Computed values

Ge, pair made of P at a substitutional site and a H interstitial defect, in its lowest form at each charge by HSE06 hybrid DFT -> relaxation volume (charge 0) 1.9 Å³, slope of the formation energy with tensile biaxial strain in the (001) plane (charge 0) -11 meV/%, slope of the formation energy with tensile strain under uniaxial stress along [110] (charge 0, minimum over orientations) -23 meV/%, slope of the formation energy with tensile strain under uniaxial stress along [110] (charge 0, maximum over orientations) 12 meV/%
Rh (space group Fm-3m, no. 225), native Rh interstitial, in an open site, not as a dumbbell, lowest such form found by r2SCAN meta-GGA -> relaxation volume (108-site supercell) 27.7 Å³, vibrational formation entropy 12.9 k_B, Bader charge of the interstitial Rh atom 0.00 e
corundum (Al2O3), pair made of a substitutional Zn impurity at the Al site and an Al-site vacancy, in the lowest form on its migration path by GGA-PBEsol (remark: the pair may not be bound; a rival form or path lies close; not checked against measurements) -> relaxation volume (charge -4, Fermi level at the valence band top) 13.6 Å³, relaxation volume (charge -4, Fermi level at the conduction band bottom) -19.2 Å³
Si, pair made of Al at a substitutional site and Ga at a substitutional site, in its lowest form at each charge by r2SCAN meta-GGA -> relaxation volume (charge 0) 9.4 Å³, slope of the formation energy with tensile biaxial strain in the (001) plane (charge 0) -72 meV/%, slope of the formation energy with tensile strain under uniaxial stress along [110] (charge 0, minimum over orientations) -80 meV/%, slope of the formation energy with tensile strain under uniaxial stress along [110] (charge 0, maximum over orientations) 13 meV/%
cobalt silicide (CoSi2) (space group Fm-3m, no. 225), P interstitial defect by r2SCAN meta-GGA (remark: a host atom left its site as it relaxed) -> relaxation volume (192-site supercell) 14.4 Å³, distance from the defect atom to the nearest Co atom 2.11 Å, Bader charge of the P defect atom -1.43 e
ordered Hf0.5Zr0.5O2 (space group Pc, no. 7), pair made of a substitutional W impurity at the Hf site and a native O interstitial, an ordered alloy, in its lowest form at each charge by DD-r2SCAN (remark: not checked against measurements) -> relaxation volume (charge 0) 4.8 Å³, slope of the formation energy with tensile biaxial strain in the (001) plane (charge 0) -82 meV/%, slope of the formation energy with tensile strain under uniaxial stress along [100] (charge 0) -67 meV/%
m-HfO2, pair made of a substitutional Si impurity at the Hf site and a Cu interstitial defect, in its lowest form at each charge by HSE06 hybrid DFT (remark: not checked against measurements) -> relaxation volume (charge +3, Fermi level at the valence band top) 2.7 Å³, relaxation volume (charge +3, Fermi level at the conduction band bottom) 2.8 Å³, slope of the formation energy with tensile biaxial strain in the (001) plane (charge +3, Fermi level at the valence band top) 119 meV/%, slope of the formation energy with tensile strain under uniaxial stress along [100] (charge +3, Fermi level at the valence band top) 76 meV/%
4H-SiC (space group P63mc), Ta on Si's site, in its lowest form at each charge by DD-r2SCAN (remark: not checked against measurements) -> relaxation volume (charge +1, Fermi level at the valence band top) 7.2 Å³, relaxation volume (charge +1, Fermi level at the conduction band bottom) 7.7 Å³, slope of the formation energy with tensile biaxial strain in the (001) plane (charge +1, Fermi level at the valence band top) -271 meV/%, slope of the formation energy with tensile strain under uniaxial stress along [100] (charge +1, Fermi level at the valence band top) -108 meV/%
diamond (C), Ti at a substitutional site, in its lowest form at each charge by DD-r2SCAN -> relaxation volume (charge -1, Fermi level at the valence band top) 12.5 Å³, relaxation volume (charge -1, Fermi level at the conduction band bottom) 11.6 Å³, slope of the formation energy with tensile biaxial strain in the (001) plane (charge -1, Fermi level at the valence band top, minimum over orientations) -686 meV/%, slope of the formation energy with tensile biaxial strain in the (001) plane (charge -1, Fermi level at the valence band top, maximum over orientations) -589 meV/%, slope of the formation energy with tensile strain under uniaxial stress along [110] (charge -1, Fermi level at the valence band top, minimum over orientations) -339 meV/%, slope of the formation energy with tensile strain under uniaxial stress along [110] (charge -1, Fermi level at the valence band top, maximum over orientations) -291 meV/%
gallium nitride (GaN), substitutional Ru impurity at the Ga site, in its lowest form at each charge by r2SCAN meta-GGA (remark: the spin is unsure; not checked against measurements) -> relaxation volume (charge -1, Fermi level at the valence band top) 6.9 Å³, relaxation volume (charge -1, Fermi level at the conduction band bottom) 1.2 Å³, slope of the formation energy with tensile biaxial strain in the (001) plane (charge -1, Fermi level at the valence band top) -89 meV/%, slope of the formation energy with tensile strain under uniaxial stress along [100] (charge -1, Fermi level at the valence band top, minimum over orientations) -35 meV/%, slope of the formation energy with tensile strain under uniaxial stress along [100] (charge -1, Fermi level at the valence band top, maximum over orientations) -20 meV/%
aluminum nitride (AlN), substitutional Ir impurity at the Al site, in its lowest form at each charge by DD-r2SCAN (remark: not checked against measurements) -> relaxation volume (charge 0) 5.5 Å³, slope of the formation energy with tensile biaxial strain in the (001) plane (charge 0) -233 meV/%, slope of the formation energy with tensile strain under uniaxial stress along [100] (charge 0) -83 meV/%
B20 CoSi (space group P213, no. 198), substitutional vanadium impurity at the Co site by r2SCAN meta-GGA (remark: not checked against measurements) -> relaxation volume 7.6 Å³, local moment on the solute 1.6 μB, change in the total moment from the defect 4.8 μB, slope of the formation energy with tensile biaxial strain in the (001) plane -144 meV/%, slope of the formation energy with tensile strain under uniaxial stress along [100] -52 meV/%
gallium phosphide (GaP), substitutional Li impurity at the Ga site, in its lowest form at each charge by DD-r2SCAN (remark: not checked against measurements) -> relaxation volume (charge -1, Fermi level at the valence band top) 1.3 Å³, relaxation volume (charge -1, Fermi level at the conduction band bottom) 4.2 Å³, slope of the formation energy with tensile biaxial strain in the (001) plane (charge -1, Fermi level at the valence band top) -9 meV/%, slope of the formation energy with tensile strain under uniaxial stress along [110] (charge -1, Fermi level at the valence band top, minimum over orientations) -25 meV/%, slope of the formation energy with tensile strain under uniaxial stress along [110] (charge -1, Fermi level at the valence band top, maximum over orientations) 16 meV/%
rutile GeO2 (space group P42/mnm, no. 136), pair made of a substitutional F impurity at the O site and an O-site vacancy, in its lowest form at each charge by DD-r2SCAN (remark: not checked against measurements) -> relaxation volume (charge +1, Fermi level at the valence band top) 3.2 Å³, relaxation volume (charge +1, Fermi level at the conduction band bottom) 11.5 Å³, slope of the formation energy with tensile biaxial strain in the (001) plane (charge +1, Fermi level at the valence band top) -203 meV/%, slope of the formation energy with tensile strain under uniaxial stress along [100] (charge +1, Fermi level at the valence band top) -53 meV/%
β-Si3N4 (space group P63/m), N on Si's site, in its lowest form at each charge by HSE06 hybrid DFT (remark: not checked against measurements) -> relaxation volume (charge -1, Fermi level at the valence band top) 1.9 Å³, relaxation volume (charge -1, Fermi level at the conduction band bottom) -0.3 Å³, slope of the formation energy with tensile biaxial strain in the (001) plane (charge -1, Fermi level at the valence band top) -40 meV/%, slope of the formation energy with tensile strain under uniaxial stress along [100] (charge -1, Fermi level at the valence band top, minimum over orientations) -77 meV/%, slope of the formation energy with tensile strain under uniaxial stress along [100] (charge -1, Fermi level at the valence band top, maximum over orientations) 50 meV/%
nickel silicide (NiSi) (space group Pnma, no. 62), substitutional Ir impurity at the Si site by r2SCAN meta-GGA -> relaxation volume (192-site supercell) 2.5 Å³, distance from the defect atom to the nearest Ni atom 2.45 Å, displacement of the Ir defect atom from the center of its site 0.43 Å, Bader charge of the Ir defect atom -0.85 e